First-principles data

1. reaction Ru(acac)2(CO)₂* → Ru(CH₃C(O)CHC(CH₂)O)(acac)(CO)₂* + H* on Ru(0001) precovered with 5.7 CO per nm², 1.59 nm² cell, acac: acetylacetonate: harmonic transition-state theory on optB88-vdW//rev-vdW-DF2 (remark: the same calculation in rev-vdW-DF2 missed its lab check on clean surfaces' barriers; any barrier to entering the layer is left out; may be too fast, as any rise to the separated fragments isn't counted) log10 of the reaction probability per collision from the gas (300 °C, if the layer doesn't block it) 0.0
2. cleavage of AlCl₃* into AlCl₂* + Cl* on an Al₃Ti(110) slab terminated by Al and pre-covered by 3.6 CH₃CH(CH₃)O per nm², surface cell area 1.4 nm²: harmonic transition-state theory on rev-vdW-DF2 (remark: this method missed its lab check on clean surfaces' barriers; the layer rearranges into a higher form than its reference, and a lower one may exist; no saddle was found on the path; may be too fast, as any rise to the separated fragments isn't counted) log10 of the reaction probability per collision from the gas (300 °C, if the layer doesn't block it) 0.0
3. surface Co(CH₂CHCH₂)(CO)₃ splitting into Co(CO)₃ and CH₂CHCH₂, all adsorbed, on Co/Si-terminated CoSi(100) precovered with 2.6 CH₂CHCH₂ per nm², surface cell area 1.56 nm²: harmonic transition-state theory on rev-vdW-DF2 (remark: this method missed its lab check on clean surfaces' barriers; any barrier to entering the layer is left out; may be too fast, as any rise to the separated fragments isn't counted) log10 of the reaction probability per collision from the gas (300 °C, if the layer doesn't block it) -3.4
4. reaction HI* → H* + I* on Ir(111) precovered with 1.9 hfac per nm², 1.61 nm² cell, hfac: hexafluoroacetylacetonate: harmonic transition-state theory on RPBE//rev-vdW-DF2 (remark: any barrier to entering the layer is left out; the saddle is mainly another motion than the bond's breaking) log10 of the reaction probability per collision from the gas (300 °C, if the layer doesn't block it) -3.7
5. reaction Rh(acac)(cod)* → Rh(cod)* + acac* on Rh(111) precovered with 5.7 CO per nm², 1.57 nm² cell, acac: acetylacetonate, cod: 1,5-cyclooctadiene: harmonic transition-state theory on RPBE//rev-vdW-DF2 (remark: DFT didn't follow the whole path; may be too fast, as any rise to the separated fragments isn't counted) log10 of the reaction probability per collision from the gas (300 °C, if the layer doesn't block it) -18.2
6. reaction Sc(Me-amd)Cp2* → Sc(cyclo[CCHCHCHCH])(Me-amd)(Cp)* + H* on Sc/Si-terminated ScSi(010) (axes c < a < b), Me-amd: N,N'-dimethylacetamidinate: harmonic transition-state theory on optB88-vdW//rev-vdW-DF2 (remark: the same calculation in rev-vdW-DF2 missed its lab check on barriers) log10 of the reaction probability per collision from the gas (300 °C) 0.0
7. HCOOH* dissociation to COOH* + H* on I/Mo(110) with 5.3 I atoms/nm², surface cell area 1.12 nm²: harmonic transition-state theory on r²SCAN+rVV10//rev-vdW-DF2 (remark: the same calculation in rev-vdW-DF2 missed its lab check on clean surfaces' barriers; the barrier may be too high, as the path starts above the reactants' lowest state; the layer rearranges into a higher form than its reference, and a lower one may exist; any barrier to entering the layer is left out) log10 of the reaction probability per collision from the gas (300 °C, if the layer doesn't block it) 0.0
8. the reaction Si3H8* → SiH3SiHSiH3* + H* on Si-terminated C54-TiSi2(111) precovered with 8.8 Br per nm², 1.36 nm² cell: harmonic transition-state theory on RPBE//rev-vdW-DF2 (remark: the layer has a lower arrangement that the search missed; the surface itself rearranges; counts from the reactant's rearranged layer; the top may be too high, as its layer is in a higher form than the reactant's; the search may have missed a lower arrangement of the layer; may include a further rebuilding of the surface; the layer is metastable) log10 of the reaction probability per collision from the gas (300 °C, if the layer doesn't block it) -36.5
9. reaction Ni(tmeda)Cl2* → Ni(tmeda)Cl* + Cl* on Al/Ni-terminated NiAl(110) precovered with 5.5 C2H5 per nm², 1.64 nm² cell, tmeda: tetramethylethylenediamine: harmonic transition-state theory on RPBE//rev-vdW-DF2 (remark: the layer has a lower arrangement that the search missed; the saddle has no imaginary mode on a rigid slab; the layer rearranges into a higher form than its reference, and a lower one may exist; the search may have missed a lower arrangement of the layer; any barrier to entering the layer is left out; may be too fast, as any rise to the separated fragments isn't counted; may be bound too weakly, as this method favours another spin) log10 of the reaction probability per collision from the gas (300 °C, if the layer doesn't block it) -19.3
10. SiH₃N(CH₃)₂(ads) → N(CH₃)₂(ads) + SiH₃(ads) on iPr-dad-precovered Ni/Si-terminated NiSi(111) (0.6 iPr-dad per nm²), 1.54 nm² cell, iPr-dad: 1,4-diisopropyl-1,4-diazabutadiene: harmonic transition-state theory on RPBE//rev-vdW-DF2 (remark: may be too fast, as any rise to the separated fragments isn't counted) log10 of the reaction probability per collision from the gas (300 °C, if the layer doesn't block it) -6.6
11. reaction NiCp(NO)* → Ni(NO)* + (Cp)* on Ni-terminated δ-Ni2Si(100) (axes b < a < c) precovered with 7.6 H per nm², surface cell area 1.05 nm²: harmonic transition-state theory on rev-vdW-DF2 (remark: this method missed its lab check on clean surfaces' barriers; the barrier may be too high, as the path starts above the reactants' lowest state; the layer rearranges into a higher form than its reference, and a lower one may exist; may be too fast, as any rise to the separated fragments isn't counted) log10 of the reaction probability per collision from the gas (300 °C, if the layer doesn't block it) 0.0
12. Cl loss from SiHCl₃* to give SiHCl₂* and Cl* on the Si-terminated (101̄2) facet of TaSi₂ already carrying 6.5 I adatoms per nm², surface cell area 1.53 nm²: harmonic transition-state theory on r²SCAN+rVV10//rev-vdW-DF2 (remark: the same calculation in rev-vdW-DF2 missed its lab check on clean surfaces' barriers; the surface itself rearranges; the layer rearranges into a higher form than its reference, and a lower one may exist; the search may have missed a lower arrangement of the layer) log10 of the reaction probability per collision from the gas (300 °C, if the layer doesn't block it) -28.9
13. the reaction Co(tmeda)Cl2* → Co(CH3N(CH2)CH2CH2N(CH3)CH3)Cl2* + H* on Si-terminated CoSi2(111) precovered with 6.1 Co per nm², 1.49 nm² cell, tmeda: tetramethylethylenediamine: harmonic transition-state theory on RPBE//rev-vdW-DF2 (remark: the barrier may be too high, as the path starts above the reactants' lowest state; may be too fast, as any rise to the separated fragments isn't counted) log10 of the reaction probability per collision from the gas (300 °C) -16.2
14. the reaction Rh(CH2CHCH2)(CO)2* → Rh(CO)2* + CH2CHCH2* on Si-terminated MnP-type RhSi(011) (axes b < a < c) precovered with 12.6 Si per nm², 1.58 nm² cell: harmonic transition-state theory on RPBE//rev-vdW-DF2 (remark: the search may have missed a lower arrangement of the layer; may be too fast, as any rise to the separated fragments isn't counted) log10 of the reaction probability per collision from the gas (300 °C) -0.4
15. AlI₃* → AlI₂* + I* on Al/Ir-terminated IrAl(110) with 2.9 preadsorbed PF₃ per nm², surface cell area 1.02 nm²: harmonic transition-state theory on rev-vdW-DF2 (remark: this method missed its lab check on clean surfaces' barriers; the saddle has no imaginary mode on a rigid slab; the layer rearranges into a higher form than its reference, and a lower one may exist; may be too fast, as any rise to the separated fragments isn't counted) log10 of the reaction probability per collision from the gas (300 °C, if the layer doesn't block it) 0.0
16. reaction ScCp3* → ScCp2* + (Cp)* on Al/Sc-terminated Al3Sc(111) precovered with 10.3 Sc per nm², surface cell area 2.03 nm²: harmonic transition-state theory on RPBE//rev-vdW-DF2 (remark: the program warned about an electronic state; only an estimate, as no saddle converged; may be too fast, as any rise to the separated fragments isn't counted) log10 of the reaction probability per collision from the gas (300 °C) 0.0